Simulation summary

orthorhombic MoNb3W4 (Cmm2, orthorhombic), +1% biaxial strain in the (001) plane
functional: DFT (PBE)
longest distance from W to its first shell of neighbours: 3.244 Å
strain normal to the (001) plane: -0.966 %

TiV2W3N6 (Imm2), +1.5% uniaxial strain along [001]
functional: DFT (r2SCAN)
longest distance from W to its first shell of neighbours: 2.162 Å
mean transverse strain: -0.280 %

orthorhombic MoSi6W2 (C222, orthorhombic)
functional: DFT (PBEsol)
longest distance from W to its first shell of neighbours: 2.661 Å

orthorhombic Mo3Se8W (Imm2, orthorhombic)
functional: PBE+D3(BJ)
longest distance from W to its first shell of neighbours: 2.534 Å

orthorhombic TaW2 (Fmmm, orthorhombic)
functional: DFT (PBEsol)
longest distance from W to its first shell of neighbours: 2.781 Å

monoclinic Se4SnW (P2/m, monoclinic), at 2 GPa
functional: rev-vdW-DF2
longest distance from W to its first shell of neighbours: 2.566 Å
change in volume: -4.678 %

orthorhombic O12Re3W (Pmm2, orthorhombic), +0.8% uniaxial strain along [100]
functional: rVV10
longest distance from W to its first shell of neighbours: 1.989 Å
mean transverse strain: -0.367 %

W2As3 (C2/m), -0.8% uniaxial strain along [100]
functional: DFT (PBE)
longest distance from W to its first shell of neighbours: 2.886 Å
mean transverse strain: 0.249 %

orthorhombic Si2TiW (Pmc21, orthorhombic)
functional: DFT (r2SCAN)
longest distance from W to its first shell of neighbours: 2.601 Å

orthorhombic HfO5W (Pmn21, orthorhombic), at 16 GPa
functional: DFT (r2SCAN)
longest distance from W to its first shell of neighbours: 2.048 Å
change in volume: -7.370 %

W3MoSe6Te2 (Pmm2), -1% uniaxial strain along [001]
functional: PBE+D3(BJ)
longest distance from W to its first shell of neighbours: 2.705 Å
mean transverse strain: 0.183 %

Ta2NbWAl12 (Pmmm), at 5 GPa
functional: DFT (PBEsol)
longest distance from W to its first shell of neighbours: 2.814 Å
change in volume: -3.265 %

orthorhombic O3S3W2 (Cmm2, orthorhombic), -1% uniaxial strain along [010]
functional: PBE+D3(BJ)
longest distance from W to its first shell of neighbours: 2.347 Å
mean transverse strain: 1.317 %

orthorhombic Mo3S8W (Pmm2, orthorhombic), +2% biaxial strain in the (010) plane
functional: PBE+D3(BJ)
longest distance from W to its first shell of neighbours: 2.418 Å
strain normal to the (010) plane: -0.661 %

monoclinic MoS3SeW (Cm, monoclinic), +1.5% biaxial strain in the (100) plane
functional: PBE+D3(BJ)
longest distance from W to its first shell of neighbours: 2.535 Å
strain normal to the (100) plane: -0.780 %

monoclinic NbS7SeW3 (Pm, monoclinic), -2% biaxial strain in the (001) plane
functional: PBE+D3(BJ)
longest distance from W to its first shell of neighbours: 2.528 Å
strain normal to the (001) plane: 0.604 %

sanmartinite (zinc tungsten oxide), +1% biaxial strain in the (001) plane
functional: DFT (PBE)
longest distance from W to its first shell of neighbours: 2.161 Å
strain normal to the (001) plane: -0.779 %

monoclinic Al6Pt6W (Cm, monoclinic), -2% biaxial strain in the (001) plane
functional: DFT (PBEsol)
longest distance from W to its first shell of neighbours: 3.222 Å
strain normal to the (001) plane: 2.216 %

monoclinic C2TaW (C2/m, monoclinic), -0.75% biaxial strain in the (001) plane
functional: DFT (PBEsol)
longest distance from W to its first shell of neighbours: 2.277 Å
strain normal to the (001) plane: 0.569 %

W2Mo2Ge3Si5 (Pm), +2% uniaxial strain along [010]
functional: DFT (PBEsol)
longest distance from W to its first shell of neighbours: 2.703 Å
mean transverse strain: -0.271 %

monoclinic Mo3O12W (Pm, monoclinic), -2.4% biaxial strain in the (001) plane
functional: rVV10
longest distance from W to its first shell of neighbours: 2.017 Å
strain normal to the (001) plane: 4.149 %

CuGaW2O8 (C2/c), +1% biaxial strain in the (100) plane
functional: DFT (r2SCAN)
longest distance from W to its first shell of neighbours: 2.191 Å
strain normal to the (100) plane: -0.974 %

TaWMo2Se8 (Pmm2), +2% biaxial strain in the (010) plane
functional: PBE+D3(BJ)
longest distance from W to its first shell of neighbours: 2.554 Å
strain normal to the (010) plane: -0.695 %

α-tungsten diphosphide, +2.4% uniaxial strain along [001]
functional: DFT (r2SCAN)
longest distance from W to its first shell of neighbours: 3.172 Å
mean transverse strain: -0.647 %